DFT results

At the r²SCAN+rVV10 shifted to the HSE06 gap level, CsAgTeS3 [P21/c] shows a refractive index n (λ → ∞) of 2.34, an ε_inf of 5.48, a real refractive index (589 nm) of 2.50, a static electronic birefringence of 0.269, a 589 nm birefringence of 0.348 and an Abbe number of 9.8.
At the r²SCAN level, tetragonal CaPt7Sb2P2 [No. 139] shows an average Bader volume of Ca of 10.5 Å³, an average Bader volume of Pt of 20.3 Å³, an average Bader volume of Sb of 22.4 Å³ and an average Bader volume of P of 14.5 Å³.
According to HSE, cubic RbPd2H [No. 227] has a calculated minimum direct band gap of 1.61 eV and a calculated energy gap including spin-orbit interaction of 1.17 eV.
According to r²SCAN, monoclinic Sc2Zr4Ge3C3 [No. 15] has an average Bader volume of Sc of 10.4 Å³, an average Bader volume of Zr of 13.7 Å³, an average Bader volume of Ge of 25.7 Å³ and an average Bader volume of C of 15.7 Å³.
According to r²SCAN, monoclinic Ca3Cu4Ga2 [No. 12] has a R at λ = 450 nm of 60 %, a R at λ = 550 nm of 60 %, a R at λ = 633 nm of 63 % and a R at λ = 650 nm of 64 %.
At the r²SCAN+rVV10 level, La4SiAsTe2 [P2/m] (remark: metallic, and in good metals electrons carry most of the heat) shows a ratio of bulk to shear moduli (K/G) of 1.74, a longitudinal wave speed cL of 4.30 km/s, a shear sound velocity of 2.45 km/s, an average speed of sound of 2.73 km/s, a ΘD of 256 K and an amorphous limit of the lattice thermal conductivity of 0.51 W m-1 K-1.
According to r²SCAN, orthorhombic CaNiGeSi [No. 63] has an ε2 at 3 eV excluding the intraband (Drude) term of 11 and an ε2 at 5 eV excluding the intraband (Drude) term of 7.9.
According to r²SCAN+rVV10, tetragonal ordered MgTe0.8S0.2 [No. 119] has a conduction-band effective mass parallel to the ab plane of 0.30 m0 and an effective mass of electrons along the crystallographic c axis of 0.34 m0.
At the r²SCAN+rVV10 level, triclinic C3H10BaNO9P3 [No. 2] shows a distance between the nearest oxygen and hydrogen atoms of 1.01 Å, a distance between the nearest nitrogen and hydrogen atoms of 1.03 Å, a distance between the nearest carbon and hydrogen atoms of 1.09 Å, a distance between the nearest phosphorus and oxygen atoms of 1.49 Å and a distance between the nearest barium and oxygen atoms of 2.68 Å.
At the r²SCAN+rVV10 level, tetragonal Sr4La2Sb3O2 [No. 139] shows an abs. cross section per particle volume (small sphere in water, 400–700 nm) of 8.8 μm²/μm³ and an abs. cross section per particle volume (small sphere in water, 700–1350 nm) of 2.3 μm²/μm³.
At the r²SCAN+rVV10 level, orthorhombic C8H12N2S2Zn2 [No. 36] shows an energy offset between the first and second valence bands of 0.00 eV.
At the r²SCAN level, rhombohedral CoAl2Cr3S8 [No. 160] shows a net spin moment of 0.00 μB/atom.